We ran HSE03 on a (112̄0)-oriented surface of BaAu₃Si in R3m (t_film = 10.1 Å) (remark: doubtful: the cells may differ in a second way, such as a distortion that only some of them made, so their differences needn't come from the stated change) and found that its density of states within about 0.2 eV of the Fermi energy is 0.504 states/eV per atom. We ran DSH on chlorine on the oxygen site (Cl_O) (site 3 of 6) in Ca₇CuPt₂O₁₂ in C2 (substituted fraction x = 1/24) and found that its computed energy of the lowest unoccupied state relative to the highest occupied state is 3.950 eV, its net spin magnetization integrated over the cell is 1 μB and its largest atomic spin magnetic moment is 0.859 μB. When a (100)-oriented surface of MoCoP in Pnma (t_film = 8.6 Å) is calculated with LDA (remark: doubtful: it includes the strain energy of another functional's geometry), the surface energy γ is 3.48 J/m^2. We ran PBEsol on the (11-20) surface of LaAuGe in P-6m2 (8.8 Å film) and found that its computed E_gap is 0.00 eV. When Fe substituting for Mn (3-fold site) in Mn23C6 in Fm-3m (1 in 23) is calculated with PBEsol (remark: doubtful), the substitutional energy is 0.20 eV. When a (100)-oriented surface of Cd₂HgSe₂Te in Imm2 (t_film = 11.0 Å) is calculated with Stillinger-Weber (force field), the surface energy γ is 0.62 J/m^2. We ran r2SCAN on the (100) surface of TiTa2Ge2 in P4/mbm (10.1 Å film) and found that its density of states within about 0.2 eV of the Fermi energy is 0.713 states/eV per atom. When neutral antisite tin on the zinc sublattice (Sn_Zn) (site 1 of 2) in Zn₂SnSiN₄ in I4̄ (40-atom supercell) is calculated with HSE06, the computed width of the largest electronic gap close to EF is 2.172 eV and the computed energy of the lowest unoccupied state relative to the highest occupied state is 0.485 eV. When ZrVSe4 in P21 is calculated with AM05, the density of states within about 0.4 eV of the Fermi energy is 0.433 states/eV per atom, the spin polarisation near the Fermi level is 65.02 % and the largest atomic spin magnetic moment is 1.158 μB. We ran EV93 on a (001)-oriented surface of PtGeTe in P2₁3 (t_film = 9.4 Å) and found that its ionization energy is 4.21 eV. We ran SevenNet-l3i5 (machine-learned potential) on Ti₄ZnGa₁₁ in P4mm and found that its formation energy is -0.37 eV atom⁻¹. We ran MACE-MPA-0 (machine-learned potential) on a (110)-oriented surface of Ca₃Mg₄La in P4/mmm (t_film = 8.3 Å) and found that its surface energy γ is 0.56 J/m^2.